Computed values

ordered Ge₀.₈Si₀.₂ (space group Imm2, no. 44), neutral Si vacancy defect (Vac_Si), 30-atom cell
functional: r²SCAN
mean radial displacement of the defect's first coordination shell (positive outward): -0.517 Å
maximum host-atom displacement: 1.907 Å

Co₄HfZrSi₄ (space group C2/m, no. 12)
functional: PET-OMat-S (machine-learned potential)
remark: without LO-TO splitting
highest phonon wavenumber at q = 0 (without LO–TO splitting): 498 cm-1

(010)-oriented LaAu surface (space group Cmcm, no. 63), 11.4 Å film
functional: r²SCAN
electron work function: 2.8 eV

B33 ZrNi (space group Cmcm), (010) surface, 20.0 Å film
functional: PBE
nearest-neighbor distance averaged over all atoms: 2.647 Å
film thickness measured between the outermost atomic centers: 17.64 Å
shortest interatomic distance: 2.600 Å

(10-10)-oriented GaN surface, 8.4 Å film
functional: PBE+D3(BJ)
ionisation energy: 5.7 eV
experiment: GaN (P63mc): ionisation energy 7.5 eV (p-type; sum of electron affinity and band gap)

(110)-oriented InN surface (space group F-43m, no. 216), 7.1 Å film
functional: revTPSS
EA: 4.6 eV
experiment: InN (P63mc): electron affinity 5.8 eV (approximate value)

Bi₂Se (space group P-3m1, no. 164), neutral Se vacancy defect (Vac_Se) (6-fold site), 36-atom cell
functional: AM05
remark: doubtful
density of states within about 0.4 eV of the Fermi energy: 0.413 states/eV per atom

MgO (space group Fm-3m), neutral F interstitial, 54-atom cell, Mg-rich
functional: PBEsol
formation enthalpy: 2.4 eV